{"compound": "Ta3CoN", "space_group": "P-1", "method": "r2SCAN meta-GGA", "avg. Bader vol. (Ta) [Å^3]": 14.2, "avg. Bader vol. (Co) [Å^3]": 15.3, "avg. Bader vol. (N) [Å^3]": 10.1}
{"compound": "tetragonal CrMnRh4Ga2", "space_group": "P4/mmm, tetragonal", "method": "r2SCAN meta-GGA", "avg. Bader vol. (Cr) [Å^3]": 9.7, "avg. Bader vol. (Mn) [Å^3]": 10.0, "avg. Bader vol. (Rh) [Å^3]": 16.7, "avg. Bader vol. (Ga) [Å^3]": 11.3}
{"compound": "triclinic C18H30Ag6N4O18S2", "space_group": "P-1, triclinic", "method": "r²SCAN+rVV10", "avg. Bader vol. (Ag) [Å^3]": 20.8, "avg. Bader vol. (C) [Å^3]": 8.3, "avg. Bader vol. (O) [Å^3]": 16.0, "avg. Bader vol. (N) [Å^3]": 12.0, "avg. Bader vol. (H) [Å^3]": 4.0, "avg. Bader vol. (S) [Å^3]": 5.1}
{"compound": "monoclinic PdAl3", "space_group": "P2_1/m, monoclinic", "method": "r2SCAN meta-GGA", "avg. Bader vol. (Pd) [Å^3]": 29.2, "avg. Bader vol. (Al) [Å^3]": 11.1}
{"compound": "orthorhombic Cs2KLuAs2", "space_group": "Ibam, orthorhombic", "method": "r²SCAN+rVV10", "avg. Bader vol. (Cs) [Å^3]": 42.7, "avg. Bader vol. (K) [Å^3]": 21.7, "avg. Bader vol. (Lu) [Å^3]": 17.9, "avg. Bader vol. (As) [Å^3]": 48.7}
{"compound": "orthorhombic ScPd2Si", "space_group": "Cmcm, orthorhombic", "method": "r2SCAN meta-GGA", "avg. Bader vol. (Sc) [Å^3]": 10.8, "avg. Bader vol. (Pd) [Å^3]": 19.7, "avg. Bader vol. (Si) [Å^3]": 13.3}
{"compound": "cubic Ba2ErSbO6", "space_group": "Fm-3m, cubic", "method": "r2SCAN meta-GGA", "avg. Bader vol. (Ba) [Å^3]": 22.5, "avg. Bader vol. (Er) [Å^3]": 12.0, "avg. Bader vol. (Sb) [Å^3]": 8.7, "avg. Bader vol. (O) [Å^3]": 13.7}
{"compound": "tetragonal LaYPt", "space_group": "P4/nmm, tetragonal", "method": "r2SCAN meta-GGA", "avg. Bader vol. (La) [Å^3]": 28.3, "avg. Bader vol. (Y) [Å^3]": 16.7, "avg. Bader vol. (Pt) [Å^3]": 38.9}
{"compound": "KNaNbCl6", "space_group": "P-31c", "method": "r²SCAN+rVV10", "avg. Bader vol. (K) [Å^3]": 21.5, "avg. Bader vol. (Na) [Å^3]": 9.1, "avg. Bader vol. (Nb) [Å^3]": 12.1, "avg. Bader vol. (Cl) [Å^3]": 34.5}
{"compound": "triclinic C9H12BrN3O4S", "space_group": "P-1, triclinic", "method": "r²SCAN+rVV10", "avg. Bader vol. (C) [Å^3]": 9.0, "avg. Bader vol. (H) [Å^3]": 6.0, "avg. Bader vol. (O) [Å^3]": 16.4, "avg. Bader vol. (N) [Å^3]": 12.8, "avg. Bader vol. (S) [Å^3]": 4.5, "avg. Bader vol. (Br) [Å^3]": 32.0}
{"compound": "monoclinic La2SnF8", "space_group": "C2/m, monoclinic", "method": "r2SCAN meta-GGA", "avg. Bader vol. (La) [Å^3]": 17.1, "avg. Bader vol. (Sn) [Å^3]": 18.5, "avg. Bader vol. (F) [Å^3]": 13.1}
{"compound": "K2CaZn2Se4", "space_group": "C2/m", "method": "r²SCAN+rVV10", "avg. Bader vol. (K) [Å^3]": 22.0, "avg. Bader vol. (Ca) [Å^3]": 13.5, "avg. Bader vol. (Zn) [Å^3]": 14.3, "avg. Bader vol. (Se) [Å^3]": 37.3}
{"compound": "Ca3CuIn3Si2", "space_group": "P-62m", "method": "r2SCAN meta-GGA", "avg. Bader vol. (Ca) [Å^3]": 14.2, "avg. Bader vol. (Cu) [Å^3]": 20.6, "avg. Bader vol. (In) [Å^3]": 25.9, "avg. Bader vol. (Si) [Å^3]": 30.5}
{"compound": "trigonal CrS2", "space_group": "P-3m1, trigonal", "method": "r²SCAN+rVV10", "avg. Bader vol. (Cr) [Å^3]": 9.0, "avg. Bader vol. (S) [Å^3]": 21.3}
{"compound": "orthorhombic Hf2TiIr2In3", "space_group": "Amm2, orthorhombic", "method": "r2SCAN meta-GGA", "avg. Bader vol. (Hf) [Å^3]": 13.9, "avg. Bader vol. (Ti) [Å^3]": 10.8, "avg. Bader vol. (Ir) [Å^3]": 23.8, "avg. Bader vol. (In) [Å^3]": 22.1}
{"compound": "Bi2S3", "space_group": "C2/m", "method": "r²SCAN+rVV10", "avg. Bader vol. (Bi) [Å^3]": 22.4, "avg. Bader vol. (S) [Å^3]": 28.5}
{"compound": "orthorhombic Ca3PtAg2", "space_group": "Cmmm, orthorhombic", "method": "r2SCAN meta-GGA", "avg. Bader vol. (Ca) [Å^3]": 14.2, "avg. Bader vol. (Pt) [Å^3]": 34.3, "avg. Bader vol. (Ag) [Å^3]": 32.0}
{"compound": "monoclinic Tl3Cd2UTe6", "space_group": "C2/m, monoclinic", "method": "r²SCAN+rVV10", "avg. Bader vol. (Tl) [Å^3]": 31.0, "avg. Bader vol. (Cd) [Å^3]": 20.2, "avg. Bader vol. (U) [Å^3]": 22.3, "avg. Bader vol. (Te) [Å^3]": 39.1}
{"compound": "orthorhombic CaAg4Al", "space_group": "Cmmm, orthorhombic", "method": "r2SCAN meta-GGA", "avg. Bader vol. (Ca) [Å^3]": 15.0, "avg. Bader vol. (Ag) [Å^3]": 22.9, "avg. Bader vol. (Al) [Å^3]": 13.7}
{"compound": "monoclinic CaFeO2Cl", "space_group": "C2/m, monoclinic", "method": "r²SCAN+U", "avg. Bader vol. (Ca) [Å^3]": 12.8, "avg. Bader vol. (Fe) [Å^3]": 8.6, "avg. Bader vol. (O) [Å^3]": 14.3, "avg. Bader vol. (Cl) [Å^3]": 31.3}
{"compound": "orthorhombic Mg2Ag5In", "space_group": "Pbam, orthorhombic", "method": "r2SCAN meta-GGA", "avg. Bader vol. (Mg) [Å^3]": 6.3, "avg. Bader vol. (Ag) [Å^3]": 22.2, "avg. Bader vol. (In) [Å^3]": 21.9}
{"compound": "D022-ScAl3", "method": "r2SCAN meta-GGA", "avg. Bader vol. (Sc) [Å^3]": 11.6, "avg. Bader vol. (Al) [Å^3]": 19.6}
{"compound": "Gd3Ni2Hg2", "space_group": "Cmmm", "method": "r2SCAN meta-GGA", "avg. Bader vol. (Gd) [Å^3]": 18.8, "avg. Bader vol. (Ni) [Å^3]": 17.5, "avg. Bader vol. (Hg) [Å^3]": 31.5}
{"compound": "monoclinic La6Rh3C", "space_group": "P2_1/c, monoclinic", "method": "r2SCAN meta-GGA", "avg. Bader vol. (La) [Å^3]": 25.4, "avg. Bader vol. (Rh) [Å^3]": 32.4, "avg. Bader vol. (C) [Å^3]": 18.9}
{"compound": "orthorhombic Y3Zn3Si2", "space_group": "Cmcm, orthorhombic", "method": "r2SCAN meta-GGA", "avg. Bader vol. (Y) [Å^3]": 16.9, "avg. Bader vol. (Zn) [Å^3]": 21.8, "avg. Bader vol. (Si) [Å^3]": 25.4}
{"compound": "AuSnAsTe3", "space_group": "P21/m", "method": "r²SCAN+rVV10", "avg. Bader vol. (Au) [Å^3]": 21.8, "avg. Bader vol. (Sn) [Å^3]": 25.1, "avg. Bader vol. (As) [Å^3]": 20.6, "avg. Bader vol. (Te) [Å^3]": 33.2}
{"compound": "orthorhombic Zr2Co", "space_group": "Pnma, orthorhombic", "method": "r2SCAN meta-GGA", "avg. Bader vol. (Zr) [Å^3]": 16.4, "avg. Bader vol. (Co) [Å^3]": 22.9}
{"compound": "orthorhombic Pt2PdGa", "space_group": "Fmmm, orthorhombic", "method": "r2SCAN meta-GGA", "avg. Bader vol. (Pt) [Å^3]": 17.3, "avg. Bader vol. (Pd) [Å^3]": 14.6, "avg. Bader vol. (Ga) [Å^3]": 10.3}
{"compound": "hexagonal K6HgS4", "space_group": "P6_3mc, hexagonal", "method": "r²SCAN+rVV10", "avg. Bader vol. (K) [Å^3]": 22.1, "avg. Bader vol. (Hg) [Å^3]": 23.9, "avg. Bader vol. (S) [Å^3]": 39.2}
{"compound": "tetragonal CuTe", "space_group": "P4/nmm, tetragonal", "method": "r²SCAN+rVV10", "avg. Bader vol. (Cu) [Å^3]": 13.5, "avg. Bader vol. (Te) [Å^3]": 31.8}
{"compound": "AuCu3-type ScIn3", "space_group": "Pm-3m, cubic", "method": "r2SCAN meta-GGA", "avg. Bader vol. (Sc) [Å^3]": 13.3, "avg. Bader vol. (In) [Å^3]": 25.8}
{"compound": "rhombohedral PbFeZr(PO4)3", "space_group": "R3c, rhombohedral", "method": "r²SCAN+U", "avg. Bader vol. (Pb) [Å^3]": 25.8, "avg. Bader vol. (Fe) [Å^3]": 7.7, "avg. Bader vol. (Zr) [Å^3]": 9.9, "avg. Bader vol. (P) [Å^3]": 2.8, "avg. Bader vol. (O) [Å^3]": 16.5}